Crystal  System  Functional  Remark  ΔE‡ relative to the separated reactants [eV]  Reaction barrier from the adsorbed state [eV]  ΔE, separated reactants → adsorbed products [eV]  Reaction energy to the fully separated products, referenced to the separated reactants [eV]
amorphous HfO<sub>2</sub> film surface with an areal OH density of 6.7/nm²  reaction O-[C6H12BO2]* + HfCl4 → O-HfCl3* + [C6H12BO2]Cl at a full inhibitor layer of pinacolborane (bound by HBpin + H* → BC6H12O2* + H2; 3.3 per nm²), less one molecule per cell,, surface cell area 1.19 nm²  r2SCAN+rVV10  not checked against measurements; one patch of a glass that a learned potential made  0.40  0.99  0.20  0.81